{"compound": "SnHfS4", "system": "2D form", "method": "hybrid DFT (HSE06)", "computed smallest direct gap [eV]": 1.974}